- reaction SiHCl<sub>3</sub>* → SiHCl<sub>2</sub>* + Cl* on Ru/Si-terminated CsCl-type RuSi(110) with 2.1 trimethylenemethane (tmm) per nm² preadsorbed, 0.97 nm² cell, tmm: trimethylenemethane: rev-vdW-DF2 (remark: this method missed its lab check on clean surfaces' barriers; it may split as it lands) intrinsic activation energy of the surface step, from the adsorbed reactant 0.62 eV
- SiH<sub>3</sub>Br* dissociation into SiH<sub>3</sub>* + Br* on ScSi(010) (Sc/Si termination, c < a < b setting): optB88-vdW//rev-vdW-DF2 (remark: the same calculation in rev-vdW-DF2 missed its lab check; the saddle has no imaginary mode on a rigid slab; it probably has a faster way to split; the saddle is mainly another motion than the bond's breaking) intrinsic activation energy of the surface step, from the adsorbed reactant 0.01 eV, energy of the activated complex relative to the reactant in the gas phase -1.73 eV
- reaction Al(CH3CH(CH2)CH3)Cl* → Al(CH3CH(CH2)CH3)* + Cl* on Al/Cu-terminated θ-CuAl2(101): r2SCAN+rVV10//rev-vdW-DF2 (remark: the same calculation in rev-vdW-DF2 missed its lab check) intrinsic activation energy of the surface step, from the adsorbed reactant 0.23 eV
- the reaction Ru(cymene)(tmm)* → Ru(cyclo[C(CH(CH3)2)CHCHC(CH2)CHCH])(tmm)* + H* on Ru(0001) precovered with 7.5 CO per nm², 1.59 nm² cell, cymene: p-cymene, tmm: trimethylenemethane: r2SCAN+rVV10//rev-vdW-DF2 (remark: the same calculation in rev-vdW-DF2 missed its lab check on clean surfaces' barriers) intrinsic activation energy of the surface step, from the adsorbed reactant 0.51 eV, difference in gas-referenced transition-state energy between the covered and clean surfaces (covered − clean) 0.21 eV
- CH<sub>2</sub>C(O)CHC(O)O(ads) → CH<sub>2</sub>C(O)CHCO(ads) + O(ads) on the Rh(100) surface: RPBE//rev-vdW-DF2 intrinsic activation energy of the surface step, from the adsorbed reactant 1.16 eV
- SiI<sub>2</sub>OCH<sub>3</sub>* dissociation to CH<sub>3</sub>O* and SiI<sub>2</sub>* on the Si termination of ZrSi<sub>2</sub>(021) (c < a < b setting): rev-vdW-DF2 (remark: this method missed its lab check; a lower path, on which other bonds change too, may exist) intrinsic activation energy of the surface step, from the adsorbed reactant 0.88 eV
- the reaction AlCl3* → AlCl2* + Cl* on Al/Ir-terminated IrAl(110) precovered with 7.8 Cl per nm², 1.02 nm² cell: RPBE//rev-vdW-DF2 (remark: an adsorbed state may be short-lived; it may split as it lands; the layer rearranges into a higher form than its reference, and a lower one may exist; only an estimate, as no saddle converged; the reactant is unbound in this method, so this means little) intrinsic activation energy of the surface step, from the adsorbed reactant 0.39 eV
- reaction CoCp2* → Co(Cp)* + (Cp)* on Co/Si-terminated CoSi(100) precovered with 20.5 Co per nm², slab area 1.56 × 10⁻¹⁴ cm² per cell: RPBE//rev-vdW-DF2 (remark: may include the slab's own magnetism; it may split as it lands; the path may rise further; only an estimate, as no saddle converged) intrinsic activation energy of the surface step, from the adsorbed reactant 1.65 eV
- reaction Ir(C2H4)2(acac)* → Ir(CH3C(O)CHC(CH2)O)(C2H4)2* + H* on Ir(100), acac: acetylacetonate: RPBE//rev-vdW-DF2 (remark: it probably has a faster way to split) intrinsic activation energy of the surface step, from the adsorbed reactant 0.74 eV, energy of the activated complex relative to the reactant in the gas phase 0.07 eV
- the reaction C2* → 2 C* on Al/Co-terminated CoAl(110) precovered with 3.3 I per nm², 0.91 nm² cell: r2SCAN+rVV10//rev-vdW-DF2 (remark: the same calculation in rev-vdW-DF2 missed its lab check on clean surfaces' barriers; the barrier may be too high, as the path starts above the reactants' lowest state; the saddle has no imaginary mode on a rigid slab; the surface itself rearranges; the slab's lower magnetic state isn't used) intrinsic activation energy of the surface step, from the adsorbed reactant 1.86 eV, E<sub>a</sub> of the reverse step, with the products adsorbed apart as the reference 2.35 eV, difference in gas-referenced transition-state energy between the covered and clean surfaces (covered − clean) 0.49 eV
- reaction TiCpCl2* → TiCl2* + (Cp)* on Si-terminated TiSi(210) (axes b < c < a): optB88-vdW//rev-vdW-DF2 (remark: the same calculation in rev-vdW-DF2 missed its lab check; DFT didn't follow the whole path) intrinsic activation energy of the surface step, from the adsorbed reactant 1.08 eV
- decomposition of adsorbed CH<sub>3</sub>CH(CH)NCHCNC(CH<sub>3</sub>)CH<sub>3</sub> to adsorbed CH<sub>3</sub>C(CH<sub>3</sub>)NCCHN and adsorbed CH<sub>3</sub>CHCH on Co/Si-terminated CoSi<sub>2</sub>(110): RPBE//rev-vdW-DF2 intrinsic activation energy of the surface step, from the adsorbed reactant 0.71 eV
- CH<sub>2</sub>N(a) → CH<sub>2</sub>(a) + N(a) on RuAl(110)-Al/Ru: RPBE//rev-vdW-DF2 intrinsic activation energy of the surface step, from the adsorbed reactant 1.69 eV
- Si<sub>3</sub>H<sub>8</sub>(a) → SiH<sub>3</sub>SiH<sub>2</sub>SiH<sub>2</sub>(a) + H(a) on Si-terminated t-MoSi<sub>2</sub>(112) predosed to a coverage of 14.5 F atoms/nm², slab area 1.24 × 10⁻¹⁴ cm² per cell: r2SCAN+rVV10//rev-vdW-DF2 (remark: the same calculation in rev-vdW-DF2 missed its lab check on clean surfaces' barriers; the surface itself rearranges; the layer rearranges into a lower form than its reference; the layer has a lower arrangement that the search missed; the barrier may be far too high, as the path may not begin at the reactant's lowest pose; counts from the reactant's rearranged layer; the top may be too high, as its layer is in a higher form than the reactant's; may include a further rebuilding of the surface) intrinsic activation energy of the surface step, from the adsorbed reactant 1.62 eV
- the reaction Sc(N(CH3)2)3* → Sc(N(CH3)2)2* + N(CH3)2* on Al/Sc-terminated Al3Sc(111) precovered with 15.3 Al per nm², 2.03 nm² cell: r2SCAN+rVV10//rev-vdW-DF2 (remark: the same calculation in rev-vdW-DF2 missed its lab check on clean surfaces' barriers; the surface itself rearranges; an adsorbed state may be short-lived; only an estimate, as no saddle converged) intrinsic activation energy of the surface step, from the adsorbed reactant 1.30 eV
- reaction Al(CH<sub>3</sub>)<sub>3</sub>* → Al(CH<sub>3</sub>)<sub>2</sub>* + CH<sub>3</sub>* on Al/Ni-terminated NiAl(110) precovered with 1.2 iPr-dad per nm², 1.64 nm² cell, iPr-dad: 1,4-diisopropyl-1,4-diazabutadiene: rev-vdW-DF2 (remark: this method missed its lab check on clean surfaces' barriers) intrinsic activation energy of the surface step, from the adsorbed reactant 0.19 eV, E<sub>a</sub> of the reverse step, with the products adsorbed apart as the reference 0.30 eV, energy of the activated complex relative to the reactant in the gas phase -0.84 eV
- loss of one H atom from adsorbed HCOOH to the Mo(110) surface, leaving HCOO* and H*, at a PF<sub>3</sub> precoverage of 3.6 per nm², slab area 1.12 × 10⁻¹⁴ cm² per cell: optB88-vdW//rev-vdW-DF2 (remark: the same calculation in rev-vdW-DF2 missed its lab check on clean surfaces' barriers) intrinsic activation energy of the surface step, from the adsorbed reactant 0.79 eV, E<sub>a</sub> of the reverse step, with the products adsorbed apart as the reference 1.84 eV, difference in gas-referenced transition-state energy between the covered and clean surfaces (covered − clean) -0.06 eV
- Ta(CH<sub>3</sub>)<sub>3</sub>Cl<sub>2</sub>* → Ta(CH<sub>3</sub>)<sub>3</sub>Cl* + Cl* on Al<sub>3</sub>Ta(110), Al-terminated, 3.6 CH<sub>3</sub>CH(CH<sub>2</sub>)CH<sub>3</sub> nm⁻² precoverage, slab area 1.4 × 10⁻¹⁴ cm² per cell: RPBE//rev-vdW-DF2 (remark: the barrier may be too high, as the path starts above the reactants' lowest state; the saddle has no imaginary mode on a rigid slab; the layer rearranges into a higher form than its reference, and a lower one may exist; the reactant is unbound in this method, so this means little) intrinsic activation energy of the surface step, from the adsorbed reactant 1.41 eV
- loss of one H atom from adsorbed HCO to the surface, forming CO* and H*, on Si-terminated Mo<sub>5</sub>Si<sub>3</sub>(110): optB88-vdW//rev-vdW-DF2 (remark: the same calculation in rev-vdW-DF2 missed its lab check) intrinsic activation energy of the surface step, from the adsorbed reactant 0.77 eV
- the reaction SiH2Cl2* → SiHCl2* + H* on Ni/Si-terminated NiSi(111) precovered with 2.6 PF3 per nm², 1.16 nm² cell: optB88-vdW//rev-vdW-DF2 (remark: the same calculation in rev-vdW-DF2 missed its lab check on clean surfaces' barriers; the barrier may be too high, as the path starts above the reactants' lowest state; the layer rearranges into a higher form than its reference, and a lower one may exist) intrinsic activation energy of the surface step, from the adsorbed reactant 0.77 eV, E<sub>a</sub> of the reverse step, with the products adsorbed apart as the reference 2.05 eV, energy of the activated complex relative to the reactant in the gas phase 0.28 eV
- reaction Zr(CH3)2(Cp)* → Zr(CH3)2* + (Cp)* on Al-terminated D023-ZrAl3(110): RPBE//rev-vdW-DF2 (remark: a much lower path may exist; DFT didn't follow the whole path) intrinsic activation energy of the surface step, from the adsorbed reactant 1.81 eV
- dissociation of adsorbed Ta(CH<sub>3</sub>O)<sub>2</sub>(NH<sub>2</sub>) to adsorbed Ta(CH<sub>3</sub>O)<sub>2</sub> and NH<sub>2</sub> on N-terminated ε-TaN(10-11): RPBE//rev-vdW-DF2 intrinsic activation energy of the surface step, from the adsorbed reactant 0.52 eV
- the reaction Ti(CH3)2Cp2* → Ti(CH3)2(Cp)* + (Cp)* on Si-terminated C54-TiSi2(111) precovered with 5.5 I per nm², 1.82 nm² cell: rev-vdW-DF2 (remark: this method missed its lab check on clean surfaces' barriers; the surface itself rearranges; DFT didn't follow the whole path) intrinsic activation energy of the surface step, from the adsorbed reactant 1.47 eV
- loss of one H atom from adsorbed CH<sub>3</sub>CCH to the surface, forming CH<sub>2</sub>CCH* and H*, on Al-terminated Ni<sub>2</sub>Al<sub>3</sub>(10-11): RPBE//rev-vdW-DF2 intrinsic activation energy of the surface step, from the adsorbed reactant 1.22 eV, energy of the activated complex relative to the reactant in the gas phase -0.65 eV
- CH<sub>3</sub>NH(ads) → CH<sub>3</sub>N(ads) + H(ads) on the Pt(111) surface: RPBE//rev-vdW-DF2 intrinsic activation energy of the surface step, from the adsorbed reactant 1.18 eV
- the reaction BH2OC(CH3)(CHC(CH3)(O))* → acac* + BH2* on Ni(111), acac: acetylacetonate: r2SCAN+rVV10//rev-vdW-DF2 (remark: the same calculation in rev-vdW-DF2 missed its lab check; a lower, chelated state may have been missed) intrinsic activation energy of the surface step, from the adsorbed reactant 0.83 eV
- MoCl<sub>5</sub>* → MoCl<sub>4</sub>* + Cl* on Mo<sub>3</sub>Si(110), Si-terminated, 5.9 CH<sub>3</sub> nm⁻² precoverage, slab area 1.35 × 10⁻¹⁴ cm² per cell: r2SCAN+rVV10//rev-vdW-DF2 (remark: the same calculation in rev-vdW-DF2 missed its lab check on clean surfaces' barriers; the layer rearranges into a higher form than its reference, and a lower one may exist) intrinsic activation energy of the surface step, from the adsorbed reactant 0.48 eV, energy of the activated complex relative to the reactant in the gas phase -2.23 eV, difference in gas-referenced transition-state energy between the covered and clean surfaces (covered − clean) 1.31 eV
- Hf(NH)Cl<sub>3</sub>(a) → Hf(NH)Cl<sub>2</sub>(a) + Cl(a) on HfN(100)-Hf/N: r2SCAN+rVV10//rev-vdW-DF2 (remark: the same calculation in rev-vdW-DF2 missed its lab check) intrinsic activation energy of the surface step, from the adsorbed reactant 0.96 eV
- the reaction CoO(Me-amd)* → CoO* + Me-amd* on Co(0001), Me-amd: N,N'-dimethylacetamidinate: r2SCAN+rVV10//rev-vdW-DF2 (remark: the same calculation in rev-vdW-DF2 missed its lab check; the saddle has no imaginary mode on a rigid slab) intrinsic activation energy of the surface step, from the adsorbed reactant 0.90 eV
- reaction Si3H8* → SiH3SiH2* + SiH3* on Ni-terminated δ-Ni2Si(100) (axes b < a < c) precovered with 13.4 Si per nm², slab area 1.05 × 10⁻¹⁴ cm² per cell: rev-vdW-DF2 (remark: this method missed its lab check on clean surfaces' barriers; the surface itself rearranges) intrinsic activation energy of the surface step, from the adsorbed reactant 0.65 eV, E<sub>a</sub> of the reverse step, with the products adsorbed apart as the reference 2.15 eV, energy of the activated complex relative to the reactant in the gas phase 0.03 eV
- reaction Cu(CF3C(O)CC(CF3)O)(vtms)* → Cu(vtms)* + CF3C(O)CC(CF3)O* on Al/Cu-terminated η2-CuAl(001) (axes b < c < a), vtms: vinyltrimethylsilane, SiC5H12: RPBE//rev-vdW-DF2 intrinsic activation energy of the surface step, from the adsorbed reactant 0.16 eV
- SiF<sub>2</sub>I<sub>2</sub>(a) → SiF<sub>2</sub>I(a) + I(a) on Ti<sub>5</sub>Si<sub>3</sub>(0001)-Si/Ti: RPBE//rev-vdW-DF2 (remark: the program warned about an electronic state; an adsorbate has partly split; it probably has a faster way to split) intrinsic activation energy of the surface step, from the adsorbed reactant 0.13 eV